First-principles data

Task: estimate the r²SCAN+rVV10 with HSE06 band edges result for P4132 Nb3Al2C(100) on Ia-3 In2O3(100) (remark: this method failed a lab check: a barrier's change between two metals on one substrate).
Answer: electron barrier -0.498 eV and hole barrier 3.10 eV

Q: What does r²SCAN with HSE06 band edges give for the Ga/Si(111) interface?
A: The electron barrier is 0.793 eV and the hole barrier is 0.326 eV.
In experiments on Ga on Si, the Schottky barrier for electrons is 0.78 eV (single crystal, (111) face, 298 K, cleaved surface, 1 monolayer Ga coverage).

Task: estimate the r²SCAN+rVV10 with HSE06 band edges result for Pt(001) on LiF(001) (rock salt structure).
Answer: electron barrier 7.63 eV

Q: What does r²SCAN with HSE06 band edges give for the Er3Si5/InAlP2(001) interface (remark: this method failed a lab check: a barrier's change between two contacts on one III–V crystal; this method failed a lab check: a barrier's change between two nitrides or other such compounds on Si or Ge; 4f levels left out)?
A: The electron barrier is 1.26 eV and the hole barrier is 0.971 eV.

Task: estimate the r²SCAN+rVV10 with HSE06 band edges result for Pnma SrNbO3(010) on Pbam PbZrO3(001) (remark: this method failed a lab check: a barrier's change between two metals on one substrate).
Answer: electron barrier -0.219 eV and hole barrier 3.75 eV

Q: What does r²SCAN with HSE06 band edges give for the ZrSi2/Si(110) interface, with interfacial Se (remark: this method failed a lab check: a barrier's change on adding atoms)?
A: The electron barrier is 0.474 eV and the hole barrier is 0.645 eV.

Task: estimate the r²SCAN+rVV10 with HSE06 band edges result for hexagonal C(0001) on Mg2V2O7(001) (remark: this method failed a lab check: a barrier's change between two metals on one substrate).
Answer: electron barrier 0.622 eV and hole barrier 3.60 eV

Q: What does r²SCAN+rVV10 with HSE06 band edges give for the monolayer ZrSe3/In(101) interface (remark: the sheet didn't stay whole; this method failed a lab check: a barrier's change between two contacts, against spectra)?
A: The electron barrier is 0.360 eV and the hole barrier is 0.864 eV.

Task: estimate the r²SCAN with HSE06 band edges result for TaN on Ge(111) (remark: this method failed a lab check: a barrier's change between two nitrides or other such compounds on Si or Ge).
Answer: electron barrier 0.571 eV and hole barrier 0.0812 eV
Experimentally, TaN on Ge has a Schottky barrier for electrons of 0.22 eV (n-type, sputtered nitride with 54.2% N).

Q: What does r²SCAN+rVV10 with HSE06 band edges give for Ag(111) on Sm2O2S(01-11), lattice match 2 (remark: this method failed a lab check: a barrier's change between two metals on one substrate; 4f levels left out)?
A: The electron barrier is 1.51 eV and the hole barrier is 2.43 eV.

Q: What does r²SCAN with HSE06 band edges give for the Fe3Si/SiGe(001) interface?
A: The electron barrier is 0.902 eV and the hole barrier is 0.132 eV.

Q: What does r²SCAN+rVV10 with HSE06 band edges give for RuAl(111) on Na3As(0001) (remark: this method failed a lab check: a barrier's change between two metals on one substrate)?
A: The electron barrier is -0.451 eV and the hole barrier is 1.17 eV.

Q: What does r²SCAN+rVV10 with HSE06 band edges give for Fm-3m Al(111) on I41/amd GdVO4(100) (remark: this method failed a lab check: a barrier's change between two metals on one substrate; 4f levels left out)?
A: The electron barrier is 0.394 eV and the hole barrier is 4.07 eV.

Q: What does r²SCAN+rVV10 with HSE06 band edges give for the BiOCl(001)–Fe(110) interface?
A: The electron barrier is -0.152 eV.

Task: estimate the r²SCAN+rVV10 with HSE06 band edges result for Pm-3m ScPt(110) on P-3m1 Sm2O2S(0001), fit 2 (remark: this method failed a lab check: a barrier's change between two metals on one substrate; 4f levels left out).
Answer: electron barrier 0.791 eV and hole barrier 3.14 eV

Task: estimate the r²SCAN+rVV10 with HSE06 band edges result for TaO2(110) on hexagonal CdS(11-20), lattice match 2 (remark: this method failed a lab check: a barrier's change between two metals on one substrate).
Answer: electron barrier 0.384 eV and hole barrier 1.81 eV